PBE run on AuCuZr₄Se₈ (F4̄3m) (remark: doubtful: it includes the strain energy of another functional's geometry) finished: energy of mixing from Zr2CuSe4 and Zr2AuSe4 in the Fd-3m structure = 4.828 meV/atom